Computed values

We ran r2SCAN meta-GGA on a (001)-oriented surface of monoclinic Fe1 Ni1 Sb4 (P2/m, monoclinic) and found that its γ_surf is 0.9 J/m2. When orthorhombic O7 Ra3 Ti2 (Fmm2, orthorhombic) is calculated with HSE06 hybrid DFT, the cell volume per atom is 15 A^3/atom. When orthorhombic Cd2 Cl6 Sr1 (Pbcn, orthorhombic) is calculated with r2SCAN meta-GGA, the net magnetization is 0.0 μB per atom. When tetragonal Cu2 Ge1 S4 Sr1 (I4̄2m, tetragonal) is calculated with r2SCAN meta-GGA, the ρ_calc is 4.23 g/cc, the energy relative to competing phases is 48 meV atom⁻¹ and the cohesion energy is 4.04 eV per atom. As measured, Cu2 Ge1 S4 Sr1 (trigonal) has a density of 4 g/cm³ (experimental density). When cubic O12 Sr3 Ta4 (Im3̄, cubic) (species: O2) is calculated with r2SCAN meta-GGA, the exothermicity of the O₂ uptake reaction is 9.08 eV per molecule and the O₂ uptake by weight in the first reaction step is 1.4 %. When a (211)-oriented surface of tetragonal Al2 Au1 Zr1 (P4/mmm, tetragonal) is calculated with r2SCAN meta-GGA, the γ_surf is 1.8 J/m2. When NaGe26Te27 (Fm-3m) is calculated with HSEsol, the net magnetization is 0.0 μB per atom. We ran HSEsol on trigonal Ba1 O6 Ta2 (P3̄1m, trigonal) and found that its theoretical smallest valence-to-conduction band separation at the same k-point is 6.12 eV, its theoretical energy gap including spin-orbit interaction is 5.90 eV, its ρ_calc is 7.19 g/cc and its energy relative to competing phases is 12 meV atom⁻¹. Experiment gives Ba1 O6 Ta2 (hexagonal, P6/mmm) a density of 7.65 g/cm³ (experimental density). Experiment gives Ba1 O6 Ta2 (orthorhombic) a band gap of 4.1 eV. Experiment gives Ba1 O6 Ta2 (tetragonal, P4/mbm) a band gap of 3.8 eV. We ran r2SCAN meta-GGA on a (001)-oriented surface of orthorhombic Hf1 Mo1 Tc1 (Cmcm, orthorhombic) and found that its workfunction is 4.4 eV. We ran r2SCAN meta-GGA on Lu2Ni2GaGe3 (Immm) (face: (1 0 0)) and found that its (100) surface energy (lowest-energy termination) is 1.17 J/m2 and its Φ_(100) (most stable termination) is 3.95 eV. We ran r2SCAN meta-GGA on tetragonal Mn1 Pt6 Sb1 (P4/mmm, tetragonal) and found that its heat of formation is -0.4 eV per atom. We ran r2SCAN meta-GGA on orthorhombic La1 Rh1 S3 (Pnma, orthorhombic) and found that its heat of formation is -1.6 eV per atom.